Within r2SCAN, S_O in baddeleyite-type HfO2 (O site (3 × Hf, 2.04–2.14 Å), q = +4) (remark: metastable, as the same atoms form a lower defect) is found to have an atoms-in-molecules (AIM) charge of one oxygen atom 3.6 Å from the defect's center of -1.29 e, an atoms-in-molecules (AIM) charge of one oxygen atom 3.7 Å from the defect's center of -1.35 e, an atoms-in-molecules (AIM) charge of one hafnium atom 3.8 Å from the defect's center of 2.65 e and an atoms-in-molecules (AIM) charge of one oxygen atom 4.1 Å from the defect's center of -1.32 e.

Within r2SCAN, F_O–V_O in ZrSiO4 (I41/amd) (defect charge of +3) (remark: such values missed their lab check, which had only other elements) is found to have a Zr 3d binding energy shift relative to defect-free bulk in the initial-state approximation (single atom 3.0 Å from the defect centre) of 0.79 eV, a Zr 3d binding energy shift relative to defect-free bulk in the initial-state approximation (single atom 3.1 Å from the defect centre) of 0.91 eV, a Zr 3d binding energy shift relative to defect-free bulk in the initial-state approximation (single atom 3.7 Å from the defect centre) of 0.61 eV, a Zr 3d binding energy shift relative to defect-free bulk in the initial-state approximation (single atom 3.8 Å from the defect centre) of 0.90 eV and a Zr 3d binding energy shift relative to defect-free bulk in the initial-state approximation (single atom 4.9 Å from the defect centre) of 1.10 eV.

Within DD-RSH-CAM, K on Al's site in MgAl2O4 spinel (Fd-3m) (remark: the host's gap may be too wide) is found to have an ε(2+/+) − E_v of 1.69 eV, an E_c − ε(2+/+) of 7.55 eV, an ε(+/0) − E_v of 2.35 eV, an E_c − ε(+/0) of 6.88 eV, an ε(0/−) − E_v of 3.23 eV and an E_c − ε(0/−) of 6.00 eV.

Within ωB97M-V/SMD//B3LYP-D4, the P-O bond-breaking step in PSG wet etching by water alone (cluster model PO(OH)2-OSi(OH)3) (microsolvated by 3 additional waters, in pure water, associative channel) (remark: this method missed its lab check) is found to have a product-complex free energy at 25 °C, referenced to the free reactants of -13.2 kJ mol⁻¹.

Within rev-vdW-DF2, CH3CH(CH3)NC(CH3)N adsorbed on the mixed aluminum/nickel-terminated (110) face of NiAl already carrying 12.8 aluminum adatoms per square nanometer (0.94 nm² surface supercell) (remark: the surface itself rearranges) is found to have a shortest adsorbate-to-substrate C–Al bond distance of 2.40 Å, a shortest adsorbate-to-substrate N–Al bond distance of 1.95 Å, a longest C–C bond in the adsorbed species of 1.53 Å and a longest C–N bond in the adsorbed species of 1.46 Å.

the product complex of the gas-phase protolysis Ta((CH3)3CN)(N(CH3)2)3 + H2O2 → Ta((CH3)3CN)(N(CH3)2)2(OOH) + HN(CH3)2 (singlet) was studied in r2SCAN-D4//ωB97X-D3(BJ) (remark: not checked against measurements), where its H − H(separated reactants) at 298 K equals -133.7 kJ mol⁻¹.

Within r2SCAN, an O atom (neighbours Ga at 1.86 Å (which has 5 O), Ga at 1.87 Å (4 O), Ga at 1.93 Å (5 O)) in amorphous In-Ga-Zn oxide (In:Ga:Zn = 2:3:1) (defect-free, quenched sample 4) (remark: not checked against measurements; a learned potential made the glass) is found to have an initial-state chemical shift of the O 1s binding energy from its mean in the defect-free film of 0.62 eV.

Within PBEsol, Sr-substituted polar orthorhombic Hf0.5Zr0.5O2 with Sr on 3.12% of cation sites and 1.56% of the O sites vacant to compensate it ((001) film with ε_xx = ε_yy = +2% in the film plane, one Zr16Hf15SrO63 SQS supercell, all polar units switched together via the tetragonal phase) (remark: not checked against measurements; the tetragonal structure is no minimum here, so the path may pass by others) is found to have an energy difference between the reversed and initial states at fixed dopant positions of 19.8 meV per formula unit and a spontaneous polarization P_s (half the switched charge along c) of 42.3 μC/cm2.

Within LDA on r2SCAN+rVV10 geometries, a freestanding ZrO2 membrane with (111) faces and 6 cation layers, derived from the polar oIII polymorph (Pca2_1) (polar axis [001], (1×2) surface cell of 92 Å² with 2 × (OH⁻ adsorbed on the P+ surface, H⁺ on the P− surface) and 2 La_Zr + 1 V_O, dopants at the slab center) (remark: not checked against measurements) is found to have a solution energy (hexagonal La2O3 consumed, monoclinic ZrO2 formed) of 0.395 eV per La.

the gas-phase adduct of MoCl5 with PH3 preceding protonolysis to Mo(PH2)Cl4 and HCl (spin-1/2 state) was studied in r2SCAN-D4//ωB97X-D3(BJ) (remark: not checked against measurements), where its H − H(separated reactants) at 298 K equals -57.3 kJ mol⁻¹.

W(CO)6 adsorbed on bare bixbyite-structured Y2O3(111) (associative (non-dissociative) adsorption at 0.52 nm⁻²) was studied in r2SCAN+rVV10, where its slab deformation energy equals 1.33 eV, its adsorbate contribution to the deformation energy equals 2.01 eV, its adsorbate-surface interaction energy E_int at the adsorbed geometry equals -5.47 eV and its nonlocal dispersion contribution to the adsorption energy equals -0.59 eV.

A Ga atom (bonded to 5 O at 1.87 to 2.15 Å) in amorphous oxide of Ga and Zn in the atomic ratio 1:2 (defect-free, melt-quenched sample 5) was studied in r2SCAN with semicore states (remark: such values missed their lab check; a learned potential made the glass), where its ⁷¹Ga quadrupolar coupling constant C_Q equals 16.1 MHz.

In on Sn's site next to Nb on Sn's site in rutile SnO2 (P42/mnm) (in its lowest form at each charge) was studied in HSE06 (remark: the supercell may bias an open shell's anisotropy; not checked against measurements), where its gradient of formation energy against tensile biaxial strain, (001) plane, charge +1, p-type limit (E_F at VBM) equals -52 meV/% and its dE^f/dε under [100] uniaxial tension, charge state +1, E_F = E_V equals -11 meV/%.

Within PBEsol on HSE06 geometries, Sc on Si's site in Si2N2O (Cmc21) (charge 0, spin 1/2, about C1 symmetry, nucleus: Sc with 1 O at 1.87 Å and 4 N at 1.98 to 2.86 Å, part of the defect, 2.19 Å from the atom with the most spin) (remark: transition-metal guests' couplings missed their lab check) is found to have a Fermi contact hyperfine coupling of ⁴⁵Sc of -14.6 MHz and an axial ⁴⁵Sc HFC parameter b (A_∥ = A_iso + 2b) of -0.58 MHz.

A random distribution of Ar on the Ta sublattice of Ta (Im-3m) (N_defects/N_sites = 6.0/100, static ions, directional average) was studied in r2SCAN + Kubo-Greenwood on PBEsol geometries (remark: many defects may have changed form on relaxing), where its residual (zero-temperature) resistivity equals 47.1 uOhm cm and its residual resistivity per unit defect concentration equals 7.9 μΩ cm per % of sites.

An O atom (neighbours Ga at 1.80 Å (which has 4 O), In at 2.09 Å (5 O), In at 2.25 Å (6 O)) in amorphous mixed oxide of indium, gallium and zinc in the atomic proportions 1:2:1 (non-defective cell, melt-quench realization 7, spectrum broadened by 1 eV, photon energies calibrated using the experimental ZnO peak) was studied in r2SCAN with half a core hole (remark: such values missed their lab check; a learned potential made the glass), where its O K-edge absorption onset at a cross section of 0.25 Mb equals 531.90 eV, its centroid energy of the O K-edge absorption spectrum between 528 and 548 eV equals 538.45 eV, its oxygen K-edge absorption peak energy (1st of 3 peaks) equals 533.6 eV, its energy position of oxygen K-edge XANES peak 2 of 3 equals 536.9 eV and its hν at O K-edge XAS peak 3 of 3 equals 543.4 eV.

near-interfacial V_O in an amorphous HfO2/Al2O3 bilayer, both layers amorphous (5.5 Å from interface 1 on the amorphous HfO2 side, bonded to 3 Hf atoms, E_F at the valence-band top of amorphous HfO2, relative to molecular O2) was studied in HSE06 (remark: one site in one model; not converged with the cell's size; a lower structure may be missing; not checked against measurements), where its defect formation energy in charge state +2 equals -2.49 eV.

Within r2SCAN, an O atom (bonded to 1 Ga and 3 Zn; 2.84 Å from the defect) at an O vacancy (charge 0; the missing O was bonded to 1 Ga and 2 Zn; nearest metals Ga at 1.5 Å, Zn at 1.8 Å, Zn at 2.1 Å, Ga at 2.8 Å and Ga at 3.3 Å) in amorphous oxide of Ga and Zn in the atomic ratio 1:1 (remark: not checked against measurements; a learned potential made the glass; with the core hole its sign may differ) is found to have an initial-state chemical shift of the O 1s binding energy from its mean in the defect-free film of 0.61 eV and an initial-state O 1s core-level binding energy shift relative to the same atom in the defect-free structure of 0.27 eV.

gaseous MoCl4(OMe) (name: tetrachloro(methoxo)molybdenum) was studied in binary-encounter-Bethe (BEB) theory on G0W0 levels//ωB97X-D3(BJ) (remark: not checked against measurements), where its ionization rate constant K_iz for Maxwellian electrons at T_e = 2 eV equals 5.2e-16 m³/s, its ionization rate constant K_iz for Maxwellian electrons at T_e = 3 eV equals 4.7e-15 m³/s, its ionization rate constant K_iz for Maxwellian electrons at T_e = 5 eV equals 3.2e-14 m³/s and its ionization rate constant K_iz for Maxwellian electrons at T_e = 10 eV equals 1.7e-13 m³/s.

a short-circuited metal-ferroelectric-metal capacitor with (001)-oriented Pca21 Hf0.5Zr0.5O2 and TiC(110) electrodes (8 cation planes thick, ordered alloy, rock-salt TiC strained to fit the film, single domain, polarization counted from cubic fluorite) was studied in RPBE on r2SCAN+rVV10 geometries (remark: the same calculation in HSE06 missed its lab check; an electrode reconstructed; an interface reacted), where its electron Schottky barrier height with polarization pointing away from the interface equals 1.65 eV, its E_C − E_F at the interface that the polarisation points towards equals 1.13 eV, its p-type Schottky barrier with polarisation pointing away from the interface equals 2.51 eV and its φ_Bp at the interface where P points from the film into the electrode equals 3.03 eV.

atomic H adsorbed on Ru/Si-terminated CsCl-type RuSi(110) precovered with 12.3 H per nm² (0.97 nm² cell) was studied in rev-vdW-DF2, where its total net Bader charge summed over the adsorbate atoms equals -0.16 e, its work-function difference between the surface with and without the adsorbate equals -0.10 eV and its highest harmonic wavenumber of the adsorbate equals 1867 cm⁻¹.

solid Cr(C10H12O2)(CO)3 (C10H12O2 has SMILES CC1(c2ccccc2)OCCO1) (crystal of discrete molecules packed in P-1, 2 f.u. in the primitive cell) was studied in rev-vdW-DF2 (remark: this method missed its lab check on differences between like compounds; probably too high, as the crystal has no thermal expansion or disorder), where its solid-to-vapor entropy change at 1 bar and 298 K equals 233 J/(mol K).

Pt_Zr in ZrC (Fm-3m) was studied in optB86b-vdW on r2SCAN geometries (remark: not checked against measurements), where its Pt impurity formation energy, referenced to bulk Pt and bulk Zr equals 5.02 eV.

the reactant complex of the gas-phase oxidative addition Rh(MeCp) + SiHCl3 → RhH(SiCl3)(MeCp) (triplet electronic state) was studied in r2SCAN-D4//ωB97X-D3(BJ) (remark: not checked against measurements), where its H − H(separated reactants) at 298 K equals -98.2 kJ mol⁻¹.

A self-supporting film (orientation (11-20), thickness 0.82 nm) of Cu2Al3 (P-3m1) (4-layer slab at 300 K, current in the [0001] direction) was studied in PBEsol on rescaled r2SCAN geometries (remark: not checked against measurements), where its G_ball/W (ΔE_F = -0.2 eV) equals 5.83 G₀/nm, its G_ball/W (ΔE_F = -0.1 eV) equals 5.16 G₀/nm, its G_ball/W (ΔE_F = +0.1 eV) equals 6.38 G₀/nm and its G_ball/W (ΔE_F = +0.2 eV) equals 6.13 G₀/nm.

a cluster of 6 Sb atoms on adsorbate-free Ge(100) in the p(2×2) buckled-dimer reconstruction (not reacted with the substrate) was studied in HSE06+D3(BJ)//r2SCAN+rVV10 (remark: the same calculation in r2SCAN+rVV10 missed its lab check; may include a change of the surface itself), where its E(heaped or upright) − E(flat-lying) equals 0.24 eV.

Within RPBE//rev-vdW-DF2, the reaction Cu(P(CH3)3)(Cp)* → Cu(Cp)* + P(CH3)3* on Al/Cu-terminated θ-CuAl2(101) (remark: this method puts whole depositions too far uphill; a bond is so stretched that an adsorbate may be little more than its pieces) is found to have a reaction energy at infinite separation of the adsorbed species of -0.57 eV.

Within r2SCAN on HSE06 geometries, C_Si–Hf_Si in beta-Si3N4 (P63/m) (charge +1, spin 1/2, about C1 symmetry, nucleus: N with 3 Si at 1.74 to 1.75 Å, 2.89 Å from the atom with the most spin) (remark: in a test radical the isotropic part was over 25% off the all-electron value) is found to have an isotropic ¹⁴N hfcc of 5.59 MHz and a ¹⁴N anisotropic hyperfine constant b (A∥ = a + 2b) of 3.14 MHz.

Ge-O bond rupture in the SiGe-oxide model cluster Ge(OH)3-OSiH3 by the F⁻ anion in aqueous media (1 further explicit water, etchant at 1 mol/L, associative path) was studied in ωB97M-V/SMD//B3LYP-D4 (remark: this method missed its lab check; the change with temperature is unreliable; with so few waters the barrier may be far off), where its effective activation Gibbs energy at 80 °C (maximum rise above the lowest preceding minimum, reactants included) equals 62.3 kJ mol⁻¹ and its lg(k/s⁻¹) per bond from Eyring theory at 80 °C and c(etchant) = 1 mol/L equals 3.6.

Within HSE06 ΔSCF on r2SCAN+rVV10 geometries, a C atom (in C6H6N; bonded to H and 2 C; one of 5 alike) of the adsorbed product of the step OH* + aniline → NHPh* + H2O on hydroxylated wurtzite ZnO(0001), with 5.6 bridging OH per nm² (coverage 0.92 per nm²) (remark: not checked against measurements; the slab has an unscreened polarization field; the product may have lower forms) is found to have a core-level C 1s binding-energy shift (relative to C bonded to H and 2 C in gaseous aniline, C-C 1.39 to 1.40 Å) of -2.41 eV.

Within r2SCAN, an H atom (neighbours Ga at 1.61 Å (which has 3 O); nearest O at 2.77 and 2.77 Å) at an O vacancy holding one H (charge 0; as H on metal; the missing O was bonded to 2 In and 1 Ga; nearest metals Ga at 1.9 Å, In at 2.3 Å, In at 2.4 Å, In at 2.9 Å and Ga at 3.2 Å) in low-density amorphous structure of InGaZnO4 at 5.24 grams per cubic centimetre (remark: a learned potential made the glass; this form is never the stable one in HSE06) is found to have an integrated s spin density within the atom's PAW sphere of 0.010 electrons.

Within PBE0-D3(BJ) on r2SCAN+rVV10 geometries, the reaction Si-OH + CH3OH → Si-OCH3 + H2O of one molecule with one Si-OH bond in amorphous SiO2 with one OH group to six Si (modelled as Si36O75H6) (at one 1.61 Å bond picked as typical, with the attacked Si bonded to 4 O, and the leaving O to 1 H and 1 Si at an angle of 122° to the bond) (remark: not checked against measurements; the glass is a bond-switching model) is found to have an energy of the unreacted molecule adjacent to the bond vs. the isolated molecule and guest-free glass of -0.04 eV.